Simulation summary

When AgMg(110) on TaN-ended Ta2N(−12−11) (ε-Fe2N structure) is calculated with r2SCAN+rVV10, the interface separation energy is 2.34 J/m2, the min(W_sep, 2γ_metal) is 2.18 J/m2, the Young contact angle θY is 0 deg and the interface distance d_int is 2.31 Å. When P213 CoSi(100) on P4/nmm BaHBr(001) is calculated with r2SCAN+rVV10 (remark: this method failed a lab check: work of separation), the work of separation per unit area is 0.706 J/m2. We ran r2SCAN+rVV10 on SnO₂(110) (P4₂/mnm) covered by BaTiO₃(112̄0) (R3m), fit 3 and found that its work of separation per unit area is 1.62 J/m2, its shortest interfacial contact distance is 2.03 Å and its interfacial dipole is -1.64 eV. When Ge(100) (Fd3̄m) covered by RbHgF₃(100) (Pm3̄m) is calculated with r2SCAN+rVV10, the work of separation per unit area is 2.07 J/m2, the shortest interfacial contact distance is 1.76 Å and the interfacial dipole is -0.0887 eV. We ran HSE06+SOC on Hg0.25Mg0.75S0.875Te0.125/GaP0.375Sb0.625 on InP(110) and found that its valence band step from GaP₀.₃₇₅Sb₀.₆₂₅ to Hg₀.₂₅Mg₀.₇₅S₀.₈₇₅Te₀.₁₂₅ is -1.52 eV, its calculated band gap of Hg₀.₂₅Mg₀.₇₅S₀.₈₇₅Te₀.₁₂₅ is 2.18 eV and its calculated band gap of GaP₀.₃₇₅Sb₀.₆₂₅ is 0.940 eV. We ran r²SCAN on Hf₂Se [P6₃/mmc, No. 194] and found that its −ΔE for reaction with Mg(s) is 0.15 eV per Mg atom and its weight gain in the first step of magnesium uptake is 5.6 %. When bilayer Sb2SeS2 is calculated with r2SCAN+rVV10, the out-of-plane interlayer force constant per unit area is 40.7 GPa/nm, the ks is 14.5 GPa/nm and the vertical distance between the layers' facing surface atoms is 2.79 Å. We ran r2SCAN+rVV10 on the interface between Ir(001) and Hf-terminated SrHfO₃(010) and found that its interface distance d_int is 2.06 Å. We ran r2SCAN+rVV10 with HSE06 band edges on the Ge₂As₂Te₅(0001) (P3̄m1)/CrGeTe₃(0001) (R3̄) heterojunction and found that its valence band step from CrGeTe₃ to Ge₂As₂Te₅ is 0.106 eV and its conduction band step from CrGeTe₃ to Ge₂As₂Te₅ is -0.101 eV. We ran r2SCAN+rVV10 on BaO₂(001) (I4/mmm) covered by TaN(101̄1) (P6̄2m) (remark: this method failed a lab check: work of separation) and found that its work of separation per unit area is 4.24 J/m2. We ran r2SCAN+rVV10 with HSE06 band edges on a Mg(OH)₂/PtSSe van der Waals heterostructure and found that its conduction band step from PtSSe to Mg(OH)₂ is 2.82 eV. We ran r2SCAN+rVV10 on Sr₃V₂O₈(0001) (R3̄m) covered by KZnF₃(100) (Pm3̄m) and found that its work of separation per unit area is 1.00 J/m2, its shortest interfacial contact distance is 1.98 Å and its interfacial dipole is 2.07 eV.